According to r2SCAN, the mercury thallium aluminum chloride Hg2TlAlCl4 (Cm) has a mean atomic volume of 32.5 Å^3/atom.
At the PET-OMAD-S (machine-learned potential) level, the yttrium nickel palladium arsenide Y2NiPdAs2 (Pmc2_1) (+0.8% uniaxial deformation along [010]) shows a total energy per atom referenced to zero strain of 0.544 meV/atom and an axial stress under uniaxial loading (tensile positive) of 1.157 GPa.
At the PET-OMat-S (machine-learned potential) level, the Ti-Co-Ni-Al compound Ti2Co3Ni2Al3 (P4mm) shows a G_VRH of 56.84 GPa, a polycrystalline Young's modulus (Hill) of 152.4 GPa, an elastic constant C11 of 193.2 GPa, an elastic constant C12 of 125.0 GPa, an elastic constant C13 of 149.0 GPa and an elastic constant C33 of 213.1 GPa.
According to r2SCAN, the hafnium nickel sulfide HfNi4S4 (I-42m) (under biaxial strain of +1% in the (110) plane) has a density of states within about 0.2 eV of the Fermi energy of 0.850 states/eV per atom, a total energy per atom referenced to zero strain of 1.343 meV/atom and a mean biaxial stress (tension positive) of 1.295 GPa.